DFT results

SG4 predicts that As4Ga3In2Sb [R3m, #160] (remark: without LO-TO splitting) has a highest phonon wavenumber at q = 0 (without LO–TO splitting) of 252 cm^-1. rev-vdW-DF2 gives WTeCl4 [P-1] (remark: without LO-TO splitting) a highest phonon wavenumber at q = 0 (without LO–TO splitting) of 369 cm^-1. optB88-vdW gives indium zirconium fluoride (In2ZrF6) [P-3m1, #164] (-3.6% biaxial strain in the (0001) plane) (remark: without LO-TO splitting) a highest phonon wavenumber at q = 0 (without LO–TO splitting) of 558 cm^-1. PET-OMat-S (machine-learned potential) gives hafnium titanium carbide (HfTi3C2) [Pm, #6] (remark: without LO-TO splitting) a highest phonon wavenumber at q = 0 (without LO–TO splitting) of 657 cm^-1.